In on Hf's site next to interstitial H in monoclinic HfO2 [P21/c] (in its lowest form at each charge) was studied in HSEsol (remark: not checked against measurements), where its lowest principal value of the elastic dipole (positive if it expands the crystal) (charge 0) equals 2.2 eV, its middle principal value of the elastic dipole (positive if it expands the crystal) (charge 0) equals 4.9 eV and its highest principal value of the elastic dipole (positive if it expands the crystal) (charge 0) equals 8.0 eV.